| Crystal | Space group | System | Method | Remark | Result |
|---|---|---|---|---|---|
| ordered Sr0.5Ca0.5O | P-4m2, #115 | - | AM05 | - | highest zone-centre vibration of the computed cell 434.2 cm⁻¹ |
| ordered Mo0.75W0.25O3 | P4, #75 | - | DFT-PBEsol | - | highest zone-centre vibration of the computed cell 1027 cm⁻¹ |
| LaScO3 | P-6m2 | - | DFT-r2SCAN | - | highest zone-centre vibration of the computed cell 656.0 cm⁻¹ |
| H2As2ZrO6 | P-3m1, #164 | - | DFT (LDA) | - | highest zone-centre vibration of the computed cell 2250 cm⁻¹ |
| Pb3SSe2 | C2/m, #12 | - | PET-OMat-S (machine-learned potential) | - | highest zone-centre vibration of the computed cell 186.1 cm⁻¹ |
| LaOs2Si2 | I4/mmm | on the lattice of TbOs2Si2 | MACE-MPA-0 (machine-learned potential) | - | highest zone-centre vibration of the computed cell 373.9 cm⁻¹ |
| IrNb3 | Pm-3n, #223 | - | PET-OMAD-S (machine-learned potential) | - | highest zone-centre vibration of the computed cell 275.7 cm⁻¹ |
| ordered Cd0.75Hg0.25S | P-43m, #215 | - | DFT-PBEsol | - | highest zone-centre vibration of the computed cell 284.2 cm⁻¹; energy of mixing from CdS and HgS in the F-43m structure 2.326 meV/atom |
| SrCu3SO3 | Pm | - | MACE-MPA-0 (machine-learned potential) | - | highest zone-centre vibration of the computed cell 488.4 cm⁻¹ |
| ordered CdS0.2Te0.4Se0.4 | P1, #1 | - | DFT-HSE06 | - | highest zone-centre vibration of the computed cell 254.6 cm⁻¹; energy of mixing from Cd5STe4 and Cd5SSe4 in the I-4 structure 6.540 meV/atom |
| PbCl2 | Fm-3m | - | DFT-r2SCAN | - | highest zone-centre vibration of the computed cell 179.6 cm⁻¹ |
| Rb3Cs3H3BrCl2 | Cm, #8 | - | r2SCAN+D3(BJ)-ATM | - | highest zone-centre vibration of the computed cell 581.9 cm⁻¹; energy of mixing from CsRbHCl and CsRbHBr in the R3m structure 1.392 meV/atom |
| Tl2PtBr5Cl | I4mm | - | DFT-PBEsol | - | highest zone-centre vibration of the computed cell 318.3 cm⁻¹ |
| ordered SrScIn0.5Ga0.5 | Imma, #74 | - | DFT-r2SCAN | - | highest zone-centre vibration of the computed cell 238.5 cm⁻¹; energy of mixing from SrScIn and SrScGa in the P4/nmm structure 6.118 meV/atom; density of states within about 0.4 eV of the Fermi level 0.559 states/eV per atom |
| ordered Sn0.5Ge0.5As | I-42d, #122 | - | DFT-r2SCAN | doubtful: it relaxed to a cell whose proportions differ from the given one's by over 8% | highest zone-centre vibration of the computed cell 250.5 cm⁻¹ |
| RuHCl6 | C2/m, #12 | under an applied pressure of 2 GPa | rVV10 | - | highest zone-centre vibration of the computed cell 962.0 cm⁻¹; largest spin moment on one atom 1.508 μB |
| FeB-type hafnium monosilicide | - | - | PET-MAD-S 1.6 (machine-learned potential) | - | highest zone-centre vibration of the computed cell 415.9 cm⁻¹ |
| ordered Mg0.5Zn0.5InF3 | Fm-3m, #225 | - | HISS+SOC | - | highest zone-centre vibration of the computed cell 463.2 cm⁻¹; Poisson's ratio (Hill average) 0.315; longitudinal speed of sound in a polycrystal 4.870 km/s; transverse speed of sound in a polycrystal 2.533 km/s; elastic Debye temperature 351.3 K |
| AlBiO2 | C2/m | - | MACE-MPA-0 (machine-learned potential) | - | highest zone-centre vibration of the computed cell 587.5 cm⁻¹ |
| WSrO3 | Pm-3m, #221 | - | PET-MAD-S 1.6 (machine-learned potential) | - | highest zone-centre vibration of the computed cell 678.4 cm⁻¹ |
| BeAg2SnTeSe3 | P1 | - | DFT-HSE06 | - | highest zone-centre vibration of the computed cell 465.3 cm⁻¹; energy of mixing from BeAg2SnSe4 and BeAg2SnTe4 in the I-4 structure 8.005 meV/atom |
| V2TaZrGe2 | P4mm, #99 | - | MACE-MPA-0 (machine-learned potential) | - | highest zone-centre vibration of the computed cell 298.5 cm⁻¹ |
| ordered Ba2Sb0.25P0.75 | Amm2, #38 | - | DFT-HSE06 | - | highest zone-centre vibration of the computed cell 198.6 cm⁻¹ |
| LiLaSrSSe2 | Cmcm, #63 | - | DFT-PBEsol | - | highest zone-centre vibration of the computed cell 418.6 cm⁻¹ |
| VZn2O4 | Fd-3m, #227 | - | DFT-PBEsol | - | highest zone-centre vibration of the computed cell 709.6 cm⁻¹; largest spin moment on one atom 0.802 μB |
| GaZnAg2 | Fmmm, #69 | - | PET-MAD-S 1.6 (machine-learned potential) | - | highest zone-centre vibration of the computed cell 178.1 cm⁻¹ |
| K4SeSO6 | P3m1, #156 | - | DFT-r2SCAN | - | highest zone-centre vibration of the computed cell 963.4 cm⁻¹ |
| Ga2SeSTe | Cc, #9 | - | DFT-r2SCAN | - | highest zone-centre vibration of the computed cell 354.4 cm⁻¹; energy of mixing from Ga2Se2Te and Ga2S2Te in the I41md structure 0.596 meV/atom |
| Sc4SeS3Cl4 | Fmm2, #42 | - | HSE06+D3 | - | highest zone-centre vibration of the computed cell 346.2 cm⁻¹; energy of mixing from ScSCl and ScSeCl in the Pmmn structure 4.078 meV/atom |
| KIn2Br3 | Immm | - | DFT-r2SCAN | - | highest zone-centre vibration of the computed cell 127.0 cm⁻¹ |
| Hg2Zn2SeS3 | C2 | - | DFT-HSE06 | - | highest zone-centre vibration of the computed cell 304.4 cm⁻¹; energy of mixing from HgZnS2 and HgZnSe2 in the I-42d structure 3.941 meV/atom |
| ordered AlSb0.5As0.5 | P4/mmm, #123 | - | PET-OMat-S (machine-learned potential) | - | highest zone-centre vibration of the computed cell 262.4 cm⁻¹ |